rev-vdW-DF2 predicts that an ordered monolayer of the thiol C11H24S (R-SH → RS* + ½ H2, R = undecyl) on bare Ta(110) (3.72 molecules per nm², 2 per cell) (remark: not checked against measurements) has a reaction energy per molecule (from the uncoated surface and the gas, negative if favourable) of -3.65 eV, a reaction energy per area (from the uncoated surface and the gas, negative if favourable) of -13.6 eV/nm² and a work function of the uncoated surface of 5.06 eV. DFT-r2SCAN gives W diffusion along the coincidence interface of Mo(110) with Ta-terminated WC-type TaN(0001) (matched at 15:14 surface cells, rotated by 0.4°, TaN strained by 1.4% and -0.7%) (remark: this method missed its lab check; an idealized interface) a migration barrier of the pair of substitutional W and a vacancy on Mo sites (along [-111]) of 1.90 eV and a migration barrier of the pair of substitutional W and a vacancy on Mo sites (along [1-12]) of 1.51 eV. rev-vdW-DF2 predicts that the band of the rock of CH3 bonded to C (mixed with the rock of CH2 bonded to C and N; the lower in wavenumber of 2 such; one mode per cell) at the reacting site after the step O-H* + Hf(NEtMe)4 → O-Hf(NEtMe)3* + HNEtMe on germanium (100)-(2×1) surface with one OH group and one hydrogen atom per dimer and the groups lined up on one side of the row (1.3 nm² surface cell) (remark: not checked against measurements; the product may have lower forms) has an infrared intensity (per cell, field normal to the surface) of 0.0 km/mol. r²SCAN+rVV10//rev-vdW-DF2 predicts that NH2NH adsorbed on the Mo(110) surface precovered with 3.6 × 10^14 PF3/cm² (supercell area of 1.12 nm²) (remark: the same calculation in rev-vdW-DF2 missed its lab check on clean surfaces) has a formation energy (against NH3(g) and H2(g)) of -0.64 eV and a change in adsorption energy from the clean surface (positive if weaker) of -0.29 eV. HSE06 on r²SCAN geometries predicts that a Zn atom (bonded to 4 O; 3.50 Å from the defect) at interstitial H (charge -1; as H on metal; nearest metals In at 1.8 Å, Zn at 2.6 Å, In at 3.1 Å, Zn at 3.1 Å and Zn at 3.1 Å) in amorphous indium zinc oxide with an atomic In:Zn ratio of 1:1 (remark: such values missed their lab check; a learned potential made the glass; usually not the lowest form at this charge) has a quadrupole coupling C_Q of ⁶⁷Zn of -20.2 MHz. rev-vdW-DF2 gives an ordered monolayer of the thiol C6HF5S (R-SH → RS* + ½ H2, R = pentafluorophenyl) on bare Ag(111) (3.47 molecules per nm², 2 per cell) (remark: not checked against measurements; without the metal adatoms that real thiolates bind) a reaction energy per molecule (from the uncoated surface and the gas, negative if favourable) of -1.01 eV and a reaction energy per area (from the uncoated surface and the gas, negative if favourable) of -3.5 eV/nm². r²SCAN on HSE06 geometries predicts that Mn on Ga's site next to Sn on Ga's site in wurtzite GaN (P63mc) (charge +1, spin 2, about C1 symmetry, nucleus: Ga with 4 N at 1.94 to 1.95 Å, 3.11 Å from the atom with the most spin) has a quadrupole coupling eQVzz/h of ⁶⁹Ga of -3.37 MHz and a net spin on the atom (in its Voronoi cell) of 0.012 electrons. DFT-r2SCAN gives Cd_Si at the 60° perfect dislocation in Si (No. 227) (Burgers vector 1/2⟨110⟩, line along ⟨110⟩, glide plane (111), core structure: glide set, with a 5/7 ring and its core atoms paired along the line, one defect per 15.4 Å of line) (remark: not checked against measurements) a transition level above the bulk valence band (+1/0, in the bulk) of 0.07 eV, a transition level above the bulk valence band (0/-1, in the bulk) of 0.30 eV and a transition level above the bulk valence band (-1/-2, in the bulk) of 0.63 eV.